compound  space group  case  functional  remark  result
a-Si:H with 10 at.% H (H12Si108 model)  -  one CH4 molecule, guest at the saddle point, in the migration bottleneck of one glass model, centred 1 Å from the nearest atom before gas insertion, tightest contact H to Si 2.10 Å  r2SCAN+rVV10  a learned potential made the glass; bonds of the glass change; what the saddle joins is unconfirmed; the barrier is only a lower bound for its path; one of the path's saddles is unconfirmed, so the barrier may be too low; a lower path may be missing  maximum guest harmonic frequency in the frozen-host approximation 3120 cm^-1; 2nd highest harmonic vibrational wavenumber of the guest in the rigid glass 3080 cm^-1; 3rd highest harmonic eigenfrequency of the guest with the glass immobilised 2880 cm^-1; 4th highest harmonic normal-mode frequency of the gas species with the glass network fixed 2040 cm^-1; 5th highest harmonic normal-mode frequency of the gas species with the glass network fixed 1340 cm^-1; 6th highest harmonic normal-mode frequency of the gas species with the glass network fixed 1300 cm^-1
bare Ge(100), with buckled dimers (p(2×2))  -  Si atom (bonded to N and 3 C) of intact adsorbed SiMe3(NMe2), coverage 0.78 per nm²  r2SCAN ΔSCF on r2SCAN+rVV10 geometries  not checked against measurements  Si 2p3/2 XPS chemical shift vs. Si bonded to N and 3 C in gas-phase DMATMS 0.44 eV; initial-state part of the Si 2p3/2 shift (relative to Si bonded to N and 3 C in gaseous SiMe3(NMe2)) 1.87 eV; final-state (screening) part of the Si 2p3/2 shift (relative to Si bonded to N and 3 C in gaseous SiMe3(NMe2)) -1.43 eV
the reaction Ta(NH2)Br5* → Ta(NH)Br5* + H* on N-terminated ε-TaN(10-11)  -  -  RPBE//rev-vdW-DF2  this method puts whole depositions too far uphill  reaction energy relative to isolated adsorbed species, without coadsorbate interactions -1.02 eV
transition state of the gas-phase ligand exchange MoH2Cp2 + Al(CH3)3 → MoH(CH3)Cp2 + AlH(CH3)2  -  along the singlet reaction coordinate  ωB97X-D3(BJ)  -  length of the developing aluminum–hydrogen bond 1.63 Å; forming-bond Al-H Mayer BO 0.68
gas-phase formation of a rearranged O2CH⁺ ion via e⁻ + Ru(O2CH)3 → Ru(O2CH)2 + O2CH⁺ + 2e⁻  -  -  ωB97M-V//ωB97X-D3(BJ)  not checked against measurements  0 K thermochemical threshold energy 10.76 eV
Si in place of one Ti atom 4.6 Å below the Si/Ti-terminated C54-TiSi2(131) surface  -  axes chosen so that a < b < c  rev-vdW-DF2  -  z(Si) − z(top atoms of clean surface) -4.70 Å; displacement Δr of Si from its nominal lattice site 0.22 Å; r(Si–Si) to the nearest neighbouring Si atom 2.44 Å; Bader charge on Si -0.04 e; maximum host-atom displacement Δr_max 0.22 Å
amorphous InGaZnO4  -  Ga atom (bonded to 4 O; 3.40 Å from the defect) at interstitial H (charge -1; as H on metal; nearest metals Ga at 1.7 Å, Zn at 1.7 Å, Ga at 3.0 Å, In at 3.3 Å and Ga at 3.4 Å)  r²SCAN  not checked against measurements; a learned potential made the glass; the structure isn't a minimum in HSE06; usually not the lowest form at this charge; without the cell's charged background, about 0.2 eV higher per unit of positive charge; with the core hole its sign may differ  Ga 1s XPS binding energy shift (initial-state approximation) referenced to the mean of all Ga sites in the defect-free film -0.02 eV; initial-state chemical shift of the Ga 1s XPS binding energy from the same atom's defect-free value 0.12 eV
amorphous 2:3:1 indium-gallium-zinc oxide  -  O atom (bonded to 3 In; 3.72 Å from the defect) at interstitial H (charge -1; as a hydroxyl; nearest metals Zn at 2.4 Å, In at 2.5 Å, In at 2.5 Å, In at 2.6 Å and In at 2.9 Å)  r²SCAN  not checked against measurements; a learned potential made the glass; metals trap two of the electrons, and in HSE06 such forms are almost never as stable as charge +1; includes a lasting rearrangement of the glass; without the cell's charged background, about 0.2 eV higher per unit of positive charge; with the core hole its sign may differ  O 1s XPS binding energy shift (initial-state approximation) referenced to the mean of all O sites in the defect-free film -0.60 eV; initial-state chemical shift of the O 1s XPS binding energy from the same atom's defect-free value -0.22 eV
amorphous SiO2 surface with OH at an areal density of 4.1 nm⁻²  -  Ti atom (bonded to 4 O, and to O of the surface) of intact adsorbed Ti(OMe)4, coverage 0.69 × 10¹⁴ cm⁻²  r2SCAN on r2SCAN+rVV10 geometries  one small patch, and a learned potential made the glass; the surface is metastable, as it has a lower form  Q_Bader of Ti (ground state) 2.26 e; Bader charge of Ti with the core hole (hole charge included) 2.05 e; extra electrons in the adsorbate's Bader volumes with the core hole relative to the ground state (overestimate of charge transfer) 0.21
aqueous [Ru(C5H7O2)(OH)(H2O)3]⁺  -  octahedral, doublet, ligand bound by 2 carbonyl O; ligand, in any protonation state: acetylacetonate  ωB97M-V/SMD//B3LYP-D4 with no outer waters  -  net atomic charge of ruthenium from intrinsic atomic orbitals 1.34 e; intrinsic atomic orbital charge on the acetylacetonate ligand -0.43 e; mean IAO partial charge on the H₂O ligands 0.21 e; sum of IAO atomic charges over the OH ligand -0.53 e; partial charge on the most positive H atom from intrinsic atomic orbital analysis 0.447 e; Nα − Nβ on Ru 0.85
reaction Rh(EtCp)(chd)* → Rh(cyclo[C(CHCH3)CHCHCHCH])(chd)* + H* on Rh(111)  -  chd: 1,3-cyclohexadiene  harmonic transition-state theory on RPBE//rev-vdW-DF2  the reactant is unbound in this method, so this means little  decadic logarithm of the forward rate coefficient in s⁻¹ at 200 °C 8.3; decadic logarithm of the forward rate coefficient in s⁻¹ at 300 °C 9.1; decadic logarithm of the forward rate coefficient in s⁻¹ at 400 °C 9.7
interstitial H near the interface of SiO2 on Si(001) under 1.5% biaxial compression  -  depth 8.3 Å in Si (interface 1), bonded to 2 Si in charge state +1 and to 1 Si in charge state -1  HSE06  one site in one model; a metastable level; this method missed its lab check  E(+1/0) − EV, with EV of Si 0.79 eV; E_CBM(Si) − ε(+1/0) 0.16 eV; Fermi level above the amorphous SiO2 VBM at which charge states +1 and 0 have equal formation energy 4.31 eV; trap level (+1/0) below EC of a-SiO2 3.16 eV; E(0/-1) − EV, with EV of Si 0.54 eV; E_CBM(Si) − ε(0/-1) 0.41 eV
adsorbed SiHOCH3 on Si-terminated NbSi2(10-12)  -  -  rev-vdW-DF2  this method missed its lab check; the surface itself rearranges  formation energy w.r.t. CH4(g) + H2O(g) + SiH4(g) + H2(g) -0.62 eV
bare Ru(0001) surface  -  reaction MoCl5 → MoCl4* + Cl* at a full inhibitor layer of (dimethylamino)trimethylsilane (bound by SiMe3(NMe2) → SiC5H14N* + ½ H2; 1.9 per nm²), 10 Pa gas pressure, 1.57 nm² cell  transition-state theory on rev-vdW-DF2//r2SCAN+rVV10  not checked against measurements; the inhibitors move aside, over an unknown barrier; with estimated vibrations  Arrhenius parameter Ea for the rate constant from the adsorbed state at 400 °C 0.17 eV; log10[k(400 °C)/s⁻¹] for the adsorbed precursor state reacting 11.9; log10 kr (reverse reaction, kr in s⁻¹) at 400 °C 10.0; log10 of the forward rate per site in s⁻¹ at 400 °C, ignoring the reverse reaction 4.1
orthorhombic Sr3Tl5  Cmcm  r2SCAN-optimized geometry with lattice parameters b < a < c  r2SCAN + spin-orbit coupling  -  ρλ along the a axis at constant λ 43.4 ×10⁻¹⁶ Ω m²; ρ₀λ product along b (constant mean free path approximation) 36.5 ×10⁻¹⁶ Ω m²; resistivity–mean free path product for transport along c, constant-λ approximation 48.3 ×10⁻¹⁶ Ω m²; resistivity scaling figure of merit ρλ (constant-λ approximation, from orientation-averaged σ) 42.2 ×10⁻¹⁶ Ω m²
breakdown of WO(C2H5)Cl3 already adsorbed on tungsten (110) into WOCl3* and C2H5*  -  -  optB88-vdW//rev-vdW-DF2  this method puts whole depositions too far uphill  reaction energy relative to isolated adsorbed species, without coadsorbate interactions -0.97 eV
Al-doped tetragonal (P42/nmc) ZrO2 with Al on 6.25% of cation sites and compensating vacancies on 1.56% of O sites  -  fully relaxed, single Zr30Al2O63 SQS  r2SCAN+rVV10  not checked against measurements  Hill bulk modulus, BH 181 GPa; modulus of rigidity (Hill average) 62 GPa
a-ZrO2 on a-SiO2  -  Zr atom (bonded to 6 O at 1.97 to 2.82 Å; 5.2 Å into the amorphous ZrO2 from the interface) in a stack  r2SCAN ΔSCF on HSE06 geometries  atoms' shifts narrowly missed their lab check; one small model of the interface  Zr 3d binding energy shift relative to the average inside the amorphous ZrO2 -0.29 eV
cleavage of the SbCl2–H bond in gas-phase SbHCl2  -  -  CCSD(T)//ωB97X-D3(BJ)  not checked against measurements  ΔE_diss(0 K) 2.61 eV
isolated neutral B–Ni diatomic system  -  lowest state found, positive when the dipole vector (− to +) points toward Ni  scalar-relativistic r2SCAN  -  permanent dipole moment (PDM) at R = 0.1 Å -0.10 D; permanent dipole moment (PDM) at R = 0.125 Å 0.06 D; permanent dipole moment (PDM) at R = 0.15 Å 0.24 D; permanent dipole moment (PDM) at R = 0.2 Å 0.40 D; permanent dipole moment (PDM) at R = 0.25 Å 0.25 D; permanent dipole moment (PDM) at R = 0.3 Å -0.02 D
elementary step BH3* + F* → BH2* + HF* on Mo(321)  -  -  rev-vdW-DF2  this method missed its lab check  ETS − EIS, with the reactants adsorbed separately as the initial state 1.74 eV
metathesis reaction SiCl(CH3)3 + Si2H6 → SiHCl(CH3)2 + CH3SiH2SiH3 in the gas phase  -  -  CCSD(T)//ωB97X-D3(BJ)  not checked against measurements  activation enthalpy at 298 K relative to the separated reactants on the singlet surface 286.8 kJ/mol
a 2-atom Bi cluster on Si(100)-(2×1), with one H on each dimer atom  -  unreacted with the surface  GGA-PBEsol  the same calculation in r2SCAN+rVV10 missed its lab check  energy of the heaped or upright form less the flat-lying form -0.05 eV
SiGe (F-43m) with Al on 6.25% of the Ge sites (1.5×10²¹ cm⁻³)  -  ordered alloy, periodic array of neutral dopants, at the undoped r2SCAN lattice, no spin-orbit coupling  r²SCAN  not checked against measurements  free-hole density normalized to the dopant density (p/N_dop) 1
gaseous MoCl4(NCMe)2  -  name: bis(acetonitrile)tetrachloromolybdenum  binary-encounter-Bethe (BEB) theory on Hartree-Fock orbitals with an ωB97M-V threshold  not checked against measurements; its ionization threshold is unsure; Hartree-Fock's electronic state may differ from DFT's  10 eV total electron ionisation (EI) cross-section 0.259 Å²; 12 eV total electron ionisation (EI) cross-section 1.38 Å²; 15 eV total electron ionisation (EI) cross-section 4.96 Å²; 20 eV total electron ionisation (EI) cross-section 11.5 Å²; 30 eV total electron ionisation (EI) cross-section 20.8 Å²; 50 eV total electron ionisation (EI) cross-section 28.3 Å²
cyclo-[CH2CH2CH2CHCH] on Si-terminated NiSi2(111)  -  -  r2SCAN+rVV10//rev-vdW-DF2  the same calculation in rev-vdW-DF2 missed its lab check  surface binding energy of the adsorbate, Eb (negative if bound) -1.39 eV; ΔE_form (ref. CH4(g) and H2(g)) 4.04 eV
normal As-As bond close to the interface between Al2O3 and the As-terminated GaAs(001) surface  -  1.0 Å into the GaAs from interface 1, the upper As-terminated (001) face of GaAs against Al2O3, total charge 0, reaction: As-As + H2O → As-OH + H-As  RPBE  one path at one site in one model; an end point may not be fully relaxed; more than one step, with one saddle converged; not checked against measurements  forward activation energy 1.44 eV; reverse reaction barrier 0.29 eV
α-quartz germanium(IV) oxide  P3121  migration of the C interstitial, path: the lowest for long-range travel along one line, charge 0  r²SCAN  not checked against measurements  diffusion energy barrier 2.82 eV
reaction of HF with Si(OH)3–GeH3 (model compound for SiGe) that cleaves the Si–Ge linkage in aqueous solution  -  associative attack at 1 molar etchant, with 3 more water molecules included explicitly  LC-ωPBE-D3(BJ)/SMD//B3LYP-D4  this method missed its lab check; ωB97M-V's barriers for Ge and SiGe are far above those from measured etch rates  Δ‡G at 25 °C (greatest increase from the reactants or any preceding local minimum) 73.0 kJ/mol; log10(k_Eyring/s⁻¹) per bond at 25 °C with 1 mol/L etchant 0.0
metal-insulator-metal stack (amorphous HfO2, TiN(001) electrodes)  -  O atom (bonded to 3 Hf at 2.15 to 2.21 Å and 1 Ti at 2.21 Å; 2.2 Å into the amorphous HfO2 from the electrode's outer plane) in a stack  LAK ΔSCF on r2SCAN geometries  atoms' shifts narrowly missed their lab check; one small model of the interface; the stack has a lower, rebuilt form; the shift's zero is unsure by a few tenths of an eV  oxygen 1s binding energy minus its average over the amorphous HfO2 region 3 to 5.5 Å away from the metal 0.07 eV
the aqueous oxidation of the Si-Si bond of SiH(SiH3)2-SiH3 (a cluster model of silicon) by H2O2 with F⁻  -  3 further explicit waters, etchant at 1 mol/L, its parts already together, multistep oxidation  LC-ωPBE-D3(BJ)/SMD//B3LYP-D4  this method missed its lab check  Δ‡G at 25 °C (greatest increase from the reactants or any preceding local minimum) 134.9 kJ/mol; base-10 logarithm of the per-bond Eyring rate in s⁻¹ at 25 °C and a pre-associated etchant concentration of 1 mol L⁻¹ -10.8
the gas-phase reaction AlCl2F → AlClF + Cl  -  -  CCSD(T)//PBE0-D3(BJ)  not checked against measurements  reaction enthalpy at 298 K 481.4 kJ/mol